First-principles data

| crystal | space group | system | method | remark | ionization potential (IP) [eV] |
|---|---|---|---|---|---|
| SrHN | Pnma | (010) surface, 3.9 Å film | PBEsol | - | 3.11 |
| Sn₂Si₅ | C2/m | (100) face, 16.4 Å layer with hydrogen surface passivation | PBEsol | - | 4.37 |
| YScO₄ | Cm | (010) face, 7.1 Å thick film | r2SCAN | - | 4.55 |
| InTaOBr₄ | C2 | 2D form, layer count 2 | PBEsol | - | 6.20 |
| RhAlCl6 | - | Pt substituting for Rh in a sheet, 1 in 4 | GAM | - | 6.17 |
| MnSn₄Te₅ | I4 | (110) face, 13.8 Å thick film | r2SCAN | not the ground state | 4.41 |
| InGa₃Se₃S | - | neutral Se vacancy (next to 1 Ga and 2 In) in a sheet, calculated in a cell of 32 atoms | r2SCAN | doubtful | 5.72 |
| bismuth(III) telluride | - | neutral Te vacancy (site 3 of 3) in a sheet, calculated in a cell of 30 atoms | HSE12 | - | 5.19 |
| Ba₂Zn₂O₂SeTe | P3m1 | (11-20) face, 8.4 Å thick film | HSE06 | - | 4.77 |
| TiP2O6F2 | P-3 | sheet, 2 layers | LDA | - | 8.55 |
| HgGa4Sb4Te | R3m | (11-20) surface, 4.4 Å film | r2SCAN | - | 5.14 |
| Cs₃H₂F | I4/mmm | (100) face, 6.5 Å thick film | PBEsol | - | 2.66 |
| TaGaOCl₄ | C2 | 2D form, 1L | r2SCAN | - | 7.16 |
| SrAgBiSe₃ | P2₁/m | (010) face, 8.4 Å thick film | r2SCAN | - | 5.37 |
| Cd₂HgS₃ | Cmc2₁ | (100) face, 18.6 Å thick film | PBEsol | - | 5.77 |
| vanadium oxyphosphate | - | neutral antisite vanadium on the P sublattice in a sheet, calculated in a cell of 28 atoms | HSE12s | - | 9.16 |
| Cd3O2Cl2 | P21/c | (001) surface, 8.9 Å film | PBEsol | - | 6.50 |
| Fr₂ThI₆ | P-3m1 | (0001) face, 13.7 Å thick film | HSE06 | - | 6.54 |
| V₂CdBr₆ | - | 2D form | r2SCAN | - | 5.40 |
| PbGe2F6 | C2/m | (010) surface, 13.9 Å film | r2SCAN | - | 6.09 |
| Mo4Te5Se2S | - | sheet | PBEsol | doubtful | 4.99 |
| PdSnS4 | P2/m | sheet, 1 layer | rVV10 | - | 6.42 |
| K₂AgAuTe₂ | P-6m2 | (11-20) face, 4.7 Å thick film | WC | - | 3.77 |
| LiC₂HO₂ | P-1 | (010) face, 9.4 Å thick film | PBEsol | - | 6.28 |